DFT-r2SCAN gives a neutral Au vacancy defect (VAu) in NbAuAl [P6₃/mmc, no. 194] (36-atom supercell, elemental reference states) a defect formation energy of 2.3 eV.

DFT-HSE06 predicts that a neutral Be vacancy in BeHg3Se2Te2 [Pmm2] (32-atom cell) has a theoretical widest band gap in the vicinity of the Fermi level of 0.348 eV and a theoretical E_LUMO − E_HOMO of 0.000 eV.

DFT-HSE06 predicts that the (010) surface of TlGaO2 [Ima2] (4.0 Å film) has a surface energy of 0.8 J m-2.

DFT-r2SCAN predicts that the (110) CsVSe₃ surface [C222₁, no. 20] (6.5 Å thick film) has an average nearest-neighbor distance of 2.593 Å, a slab thickness d between the centres of the outermost atoms of 4.014 Å and a minimum interatomic distance of 2.290 Å.

HISS gives Pb incorporated on the As sublattice (PbAs) in AsP [P2₁/m, no. 11] (1 out of 16) a N(E) within ~0.4 eV of EF of 0.079 states/eV per atom.

DFT-HSE06 predicts that Zr12N15Br [R3] has a theoretical widest band gap in the vicinity of the Fermi level of 1.975 eV and a theoretical E_LUMO − E_HOMO of 0.000 eV.

DFT-r2SCAN predicts that the (001) Y₅NiSe₄ surface [I4/m, no. 87] (11.4 Å thick film) has an average nearest-neighbor distance of 2.738 Å, a slab thickness d between the centres of the outermost atoms of 8.968 Å and a minimum interatomic distance of 2.586 Å.

AM05 predicts that NaBC [P-6m2, no. 187] has an elastic stiffness constant C44 of 47.33 GPa, an isotropic Poisson ratio (VRH) of 0.185, a longitudinal acoustic velocity (polycrystalline average) of 10.35 km/s, a transverse sound velocity vt of the polycrystalline aggregate of 6.431 km/s and an elastic-constant Debye temperature TD of 996.3 K.

DFT-r2SCAN predicts that Sr₂Ag₂Ge [C2/c, no. 15] has a minimum interatomic distance of 2.820 Å.

PET-OMAD-S (machine-learned potential) predicts that the (110) KAuC₂ surface [P4/mmm, no. 123] (9.0 Å thick film) has a surface energy of 0.1 J m-2.

PET-MAD-S 1.6+D3(BJ) (machine-learned potential) predicts that a neutral Se-on-S antisite (site 1 of 2) in Se2S [P1] (36-atom cell, S-rich) has a defect formation energy of 0.1 eV.

r²SCAN+SOC predicts that a neutral Te vacancy (next to 2 Hg and 2 Zn) in PbHgZn2Te4 [Pmm2] (32-atom cell, from the pure elements) (remark: doubtful: it includes the strain energy of another functional's geometry) has a defect formation energy of 2.1 eV.

r²SCAN+rVV10 gives Fe substituting for Ni (12-fold site) in Ni4GeSi [P4mm] (1 in 16) a N(E) within ~0.4 eV of EF of 0.457 states/eV per atom.

DFT-r2SCAN gives BaSrZn₂O₄ [Amm2, no. 38] a theoretical E_gap of 2.8 eV.

SOGGA11 predicts that Al substituting for Ti (14-fold site) in Ti [P6/mmm] (1 in 36) (remark: doubtful: it includes the strain energy of another functional's geometry) has a substitution energy E_sub of -0.7 eV.

r²SCAN+rVV10 predicts that the (10-10) dinickel silicide surface [P-62m, no. 189] (5.5 Å thick film) has a WF of 5.1 eV. As measured, Ni2Si (Pnma) has a work function of 4.94 eV.

DFT-r2SCAN predicts that Pt incorporated on the Pd sublattice (Pt_Pd) (next to 4 Pd and 8 V) in V₂Pd₃ [I4/mmm, no. 139] (1 out of 15) has a N(E) within ~0.4 eV of EF of 0.914 states/eV per atom.

DFT-PBEsol predicts that manganese antimony telluride [P-1, no. 2] (remark: not the ground state) has a unit-cell edge length a of 4.204 Å, a unit-cell edge length b of 7.222 Å and a cell parameter along the c axis of 14.37 Å.

DFT-r2SCAN predicts that the (110) Ag₄Cu surface [P4/nmm, no. 129] (8.1 Å thick film) has an average nearest-neighbor distance of 2.712 Å, a slab thickness d between the centres of the outermost atoms of 6.199 Å and a minimum interatomic distance of 2.560 Å.

DFT-HSE06 gives Co incorporated on the Pt sublattice (CoPt) (site 3 of 3) in platinum(II) sulfide [P4₂/m, no. 84] (doped with 12.5% cobalt) a unit-cell edge length a of 6.409 Å, a cell parameter along the c axis of 6.578 Å, an average distance from the dopant site to its 4 nearest neighbors of 2.301 Å and a change in average atomic volume of -0.999 %.

DFT-r2SCAN gives Se incorporated on the Br sublattice (SeBr) (next to 3 Mn) in MnFeBr₄ [R-3m, no. 166] (1 out of 16) (remark: doubtful: it includes the strain energy of another functional's geometry) a substitution energy E_sub of 1.4 eV.

DFT-HSE06 predicts that a neutral O interstitial defect (Oᵢ) in LaAu₇Zn₅ [C2, no. 5] (26-atom supercell, elemental reference states) (remark: doubtful: it includes the strain energy of another functional's geometry) has a defect formation energy of -1.4 eV.

DFT-PBEsol gives Pb₄Sn₄Se₂SbTe₅ [Cm, no. 8] (two solute atoms near each other) a pairwise interaction energy ΔE_int (positive = repulsive) of -0.011 eV.

DFT-HSE06 predicts that Ca substituting for V in A15 V3Ge [Pm-3n] (1 in 24) has a N(E) within ~0.4 eV of EF of 0.642 states/eV per atom.

DFT-HSE06 gives V7Cr [I4/mmm] a N(E) within ~0.2 eV of EF of 1.198 states/eV per atom.

DFT-r2SCAN predicts that the (110) Sc₂Au₃Ag surface [P4mm, no. 99] (7.4 Å thick film) has a N(E) within ~0.2 eV of EF of 0.676 states/eV per atom.

HSEsol predicts that a nanosheet of Sn₂PtSe₆ [R-3, no. 148] (2-layer slab) has a theoretical minimum direct band gap of 1.898 eV and a hole effective mass mh* harmonically averaged over directions of 1.313 m₀.

optPBE-vdW gives neutral antisite Sb on the Ga sublattice (SbGa) (site 4 of 7) in Ga₇As₃Sb₄ [Cm, no. 8] (supercell size: 42 atoms) (remark: doubtful) a cell spin magnetic moment of 0.235 μB and a largest local spin magnetic moment μ_spin of 0.033 μB.

DFT-r2SCAN gives the (0001) MgMn₂F₆ surface [R-3, no. 148] (5.1 Å thick film) an average nearest-neighbor distance of 2.034 Å, a slab thickness d between the centres of the outermost atoms of 1.906 Å and a minimum interatomic distance of 2.008 Å.

DFT-HSE06 gives a nanosheet of Mn₂NiO₈ [P-3, no. 147] (1L nanosheet) a VBM depth below vacuum of 8.9 eV.

DFT-HSE06 predicts that a (110)-oriented slab of Ti₂ZnGe₃ (with a thickness of about 8 Å, orientation given in the ordered crystal's own axes) has a theoretical E_gap of 0.0 eV.

HISS predicts that the (101) sodium alanate surface [I4₁/a, no. 88] (9.0 Å thick film) has a theoretical minimum direct band gap of 6.106 eV.